rev-vdW-DF2 run on H(ads) on the Mo (111) facet, the most weakly bound atom of an adsorbed layer of 9.7 H atoms/nm² (5 per cell), with the others left on the surface, most stable site finished: lowest of the three vibrational frequencies of H (host atoms fixed) = 505 1/cm, middle of three vibrational eigenfrequencies with only the H atom free to move = 835 1/cm, frequency ν of the stiffest of the three localized H modes with the host held fixed = 1260 1/cm
rev-vdW-DF2 run on interstitial H atom beneath the Ru(10-11) surface, 1.5 H atoms/nm², most stable site up to 2.15 Å deep finished: lowest of the three vibrational frequencies of H (host atoms fixed) = 774 1/cm, middle of three vibrational eigenfrequencies with only the H atom free to move = 910 1/cm, frequency ν of the stiffest of the three localized H modes with the host held fixed = 971 1/cm